First-principles data

r²SCAN+rVV10 with PBEsol's Born charges and ε∞ predicts that Ruddlesden-Popper dibarium stannate in No. 139 has a static dielectric constant κ (at 0 K) of 17.

PBEsol gives argutite (germanium oxide) (remark: the same calculation in r2SCAN+rVV10 missed its lab check) a static dielectric constant κ (at 0 K) of 14.

r²SCAN+rVV10 with PBEsol's Born charges and ε∞ predicts that perovskite praseodymium scandium oxide has a static dielectric constant κ (at 0 K) of 24.

LDA predicts that orthorhombic calcium hafnium oxide has a static dielectric constant κ (at 0 K) of 29.

LDA gives perovskite strontium cerium oxide a static dielectric constant κ (at 0 K) of 24.

PBEsol gives DyAlO3 in Pnma a static dielectric constant κ (at 0 K) of 17.

PBEsol gives monoclinic Sr4Hf3O10 in No. 14 (remark: the Ruddlesden-Popper cell can't hold tilts that may lower it) a static dielectric constant κ (at 0 K) of 26.